{"formula": "Pd2NiCd", "sg": "Pmm2", "case": "spins ferromagnetic", "xc": "TPSS", "remark": "doubtful", "density of states within about 0.4 eV of the Fermi level [states/eV per atom]": 0.897, "spin polarisation near the Fermi level [%]": -25.35}
{"formula": "PbRuS4", "sg": "Cmmm", "xc": "AM05", "density of states within about 0.4 eV of the Fermi level [states/eV per atom]": 0.999, "largest spin moment on one atom [μB]": 0.000}